DFT results

Compound; System; Theory; Remark; log10 of the reverse rate constant in s⁻¹ at 400 °C
bare TiN(100) surface; "reaction MoCl5 → MoCl4* + Cl* at a full inhibitor layer of isopropanol (bound by iPrOH → C3H7O* + ½ H2; 5.0 per nm²), 1.78 nm² supercell, gas pressure 10 Pa"; transition-state theory on rev-vdW-DF2//r²SCAN+rVV10; "not checked against measurements; a product has no bond to the surface, and might desorb; each molecule is taken to wait as the bound ion; from a constrained structure, not a true saddle; with estimated vibrations"; 8.9